Simulation summary

According to GGA-PBEsol, ZrAuCu (P-6m2) has a Debye characteristic temperature from elastic data of 281.5 K.